First-principles data

compound & symmetry & functional & bulk modulus [GPa] \\
\hline
ordered Hg$_{0.5}$Mg$_{0.5}$Se$_{0.5}$Te$_{0.5}$ & R3m & DFT (PBE) & 37 \\